r2SCAN + transition-state theory with a kT/h prefactor gives an O vacancy near the interface of amorphous HfO2 on amorphous InGa3Zn2O8 (0.7 Å into the amorphous InGa3Zn2O8 from interface 1, total charge 0, reaction: the O vacancy + H2 → 2 H on its cations) (remark: one path at one site in one model; an end point may not be fully relaxed; more than one step, with one saddle converged; not checked against measurements) a common logarithm of the forward rate coefficient in s⁻¹, with zero-point correction, at 125 °C of -3.9 and a common logarithm of the forward rate coefficient in s⁻¹, with zero-point correction, at 400 °C of 3.2.